| Crystal | Symmetry | Theory | Mean atomic volume [Å³ per atom] |
|---|---|---|---|
| Mo3Ni | No. 221 | DFT-LDA | 13.7 |